Calculations on a peroxo species hosting self-trapped holes (charge state +2) in the amorphous phase of InGaZnO4 (in a few-Å radius around an O site at the VB edge, original nearest neighbors Zn 1.87 Å, Zn 1.90 Å, In 2.06 Å) with hybrid DFT (HSE06) (remark: a learned potential made the glass; not checked against measurements, and a related check on crystals missed; a single hole may be bound too weakly; one site in one model; a lower form of another sort isn't counted) yield an effective electron correlation energy (U) of -0.64 eV.
Calculations on V_O near the SiO2/4H-SiC(1-100) interface (4.6 Å from interface 2 in a-SiO2, coordinated by 2 Si) with TASK (remark: one site in one model; not converged with the cell's size; the same calculation in HSE06 missed its lab check) yield an effective U for charge state +1 of 1.00 eV.
Calculations on an N vacancy near the interface of Al2O3 on GaN(0001) (4.1 Å into the GaN from interface 1, the Ga face, (0001), of GaN against Al2O3, at a site bonded to 4 Ga) with hybrid DFT (HSE06) (remark: one site in one model; this method missed its lab check) yield an effective U for charge state +2 of -0.08 eV, an effective U for charge state +1 of 2.51 eV and an effective U for charge state 0 of 0.07 eV.
With HISS, we obtain for an O vacancy near the interface of HfO2 on Si(001) (2.7 Å into the amorphous HfO2 from interface 1, the upper (001) face of Si against HfO2, at a site bonded to 3 Hf) (remark: one site in one model; a nearby site is lower; a lower state of another sort isn't counted; not converged with the cell's size; a lower structure may be missing; the same calculation in HSE06 missed its lab check) an effective U for charge state +1 of -0.30 eV.
With HISS, we obtain for N on O's site in amorphous In-Ga oxide (In:Ga = 3:1) (at an O site originally bonded to Ga at 1.95 Å, In at 2.14 Å, In at 2.26 Å, In at 2.45 Å) (remark: a learned potential made the glass; not checked against measurements, and a related check on crystals missed; a single hole may be bound too weakly; one site in one model) an effective electron correlation energy (U) of 0.01 eV.
With DFT (r2SCAN), we obtain for a-In-Ga-O (In:Ga = 1:2) containing an O_i defect (peroxide site, bond lengths at q = 0: O(1)–Ga 1.95 Å, O(1)–In 2.25 Å, O(2)–Ga 1.97 Å, O(2)–In 2.30 Å) (remark: a learned potential made the glass; not checked against measurements, and a related check on crystals missed; a single hole may be bound too weakly; one site in one model; includes a lasting rearrangement of the glass; a lower form of another sort isn't counted) an effective electron correlation energy (U) of -0.56 eV.
With DFT (r2SCAN), we obtain for interstitial O in amorphous In-Ga-Zn oxide (In:Ga:Zn = 2:1:2) (at a site where it rests at charge 0 as a peroxide ion, with O bonded to Zn at 1.94 Å, Zn at 1.95 Å, and O bonded to Ga at 1.90 Å, Zn at 2.10 Å) (remark: a learned potential made the glass; not checked against measurements, and a related check on crystals missed; a single hole may be bound too weakly; one site in one model) an effective electron correlation energy (U) of -0.65 eV.
With DFT (r2SCAN), we obtain for a near-interface Ge vacancy in a pseudomorphic Si0.75Ge0.25/Si(001) heterostructure (at a depth of 4.9 Å in the Si0.75Ge0.25 from interface 1, with 1 Ge + 3 Si as nearest neighbors) (remark: one site in one model; the same calculation in HSE06 missed its lab check) an effective U for charge state +1 of 0.05 eV, an effective U for charge state 0 of 0.51 eV and an effective U for charge state -1 of 0.22 eV.
Calculations on amorphous indium zinc oxide (In:Zn = 1:3) with self-trapped holes forming a peroxide defect of charge +2 (on atoms near (within a few Å of) an O site of the highest valence state, which started with Zn bonds of 1.91, 1.93, 1.97 and 2.18 Å) with HISS (remark: a learned potential made the glass; not checked against measurements, and a related check on crystals missed; a single hole may be bound too weakly; one site in one model) yield an effective electron correlation energy (U) of -0.87 eV.
With DD-PBE0, we obtain for an interstitial O2 molecule in amorphous Ga2O3 (at a site beside a void where it rests at charge 0 as a triplet O2 molecule, with O bonded to no metal, and O bonded to no metal) (remark: a learned potential made the glass; not checked against measurements, and a related check on crystals missed; one site in one model) an effective electron correlation energy (U) of 0.33 eV.
With HSE06 (relaxed in HSE06), we obtain for interstitial O2 in a-InGaZnO with In:Ga:Zn = 2:1:1 (at a site beside a void where it rests at charge 0 as a triplet O2 molecule, with O bonded to In at 2.61 Å, and O bonded to Zn at 2.30 Å) (remark: a learned potential made the glass; not checked against measurements, and a related check on crystals missed; one site in one model; includes a lasting rearrangement of the glass) an effective electron correlation energy (U) of 0.35 eV.
With HISS, we obtain for interstitial H near the Si4O5N2/Si(001) interface (4.3 Å inside a-Si4O5N2 from interface 1, coordinated by 1 N (q = +1) or 1 Si (q = -1)) (remark: one site in one model; the same calculation in HSE06 missed its lab check) an effective U for charge state 0 of -2.07 eV.
Calculations on O-vacancy defect near the interface of an amorphous ZrO2 film on amorphous SiO2 (3.1 Å from interface 1 in a-SiO2, coordinated by 2 Si) with DFT (r2SCAN) (remark: one site in one model; the same calculation in HSE06 missed its lab check) yield an effective U for charge state +1 of -0.81 eV.
Calculations on N_O in amorphous In-Ga-Zn-O (In:Ga:Zn = 4:1:1) (O site originally coordinated by Ga (2.07 Å) and three In (2.18, 2.19 and 2.20 Å)) with hybrid DFT (HSE06) (remark: a learned potential made the glass; not checked against measurements, and a related check on crystals missed; a single hole may be bound too weakly; one site in one model) yield an effective electron correlation energy (U) of 0.18 eV.
With HISS, we obtain for interstitial O in a non-crystalline In-Ga-Zn mixed oxide (In:Ga:Zn = 3:2:1 by moles of metal) (at a site where it rests at charge 0 as a peroxide ion, with O bonded to In at 2.35 Å, In at 2.38 Å, In at 2.44 Å, and O bonded to In at 2.13 Å, In at 2.17 Å, In at 2.43 Å) (remark: a learned potential made the glass; not checked against measurements, and a related check on crystals missed; a single hole may be bound too weakly; one site in one model) an effective electron correlation energy (U) of 0.21 eV.
With HISS, we obtain for a Si dangling bond (backed by two Si and one O) near the interface of La-doped HfO2/SiO2 on Si(001) (0.4 Å into the Si from interface 4, the lower (001) face of Si against SiO2) (remark: one site in one model; the same calculation in HSE06 failed its lab check) an effective U for charge state 0 of 1.13 eV.